DFT results

| crystal | symmetry | theory | remark | E_mix (ref. BePbZn2S4 and BePbCd2S4, both I-42m) [meV atom⁻¹] |
|---|---|---|---|---|
| BePbZnCdS4 | I-4 | DFT-PBEsol | doubtful: the cell and its end members may not have kept one structure | -6.670 |